Crystal, Space group, Case, Method, Result
NiRb2F5, P4/mmm, no spin, PBEsol, density of states within about 0.4 eV of the Fermi level 0.243 states/eV per atom; energy relative to the ferromagnetic start 3.23 meV per Ni atom
Pb3Se4, Pbam, -, MACE-MPA-0 (machine-learned potential), volume 32 Å³ per atom
Ba2Pt2Pd2Sb3, I-4m2, -, HSE06, density of states within about 0.2 eV of the Fermi level 0.342 states/eV per atom
Al2Lu6O, Fm-3m, -, MACE-MPA-0 (machine-learned potential), energy of formation -0.9 eV per atom